freestanding (010)-oriented HfO$_{2}$ thin film 4 cation layers thick, cut from the ferroelectric orthorhombic Pca2_1 phase, polar axis c, with 2 H2O taken up on each face per 26 Å² cell by r2SCAN+rVV10 (remark: not checked against measurements; sensitive to the arrangement of H) -> vacuum-level difference ΔE$_{vac}$ between the two sides (absolute value) 0.00 eV, ΔIP vs. bare film (bulk VBM reference, mean of both surfaces) -0.59 eV
freestanding ($\bar{1}$01)-oriented monoclinic ZrO$_{2}$ (P21/c) thin film with a thickness of 8 cation layers, with 3 HCl taken up on each face per 35 Å² cell by LDA on r2SCAN+rVV10 geometries (remark: not checked against measurements; sensitive to the arrangement of H) -> vacuum-level difference ΔE$_{vac}$ between the two sides (absolute value) 0.01 eV
a free-standing (100) film of 6 cation layers cut from monoclinic (P21/c) Hf0.5Zr0.5O2, Hf and Zr in alternate planes, with 1 NH3 taken up on each face per 27 Å² cell by HSE06 on r2SCAN+rVV10 geometries (remark: not checked against measurements; sensitive to the arrangement of H) -> vacuum-level difference ΔE$_{vac}$ between the two sides (absolute value) 0.00 eV, ΔIP vs. bare film (bulk VBM reference, mean of both surfaces) -2.04 eV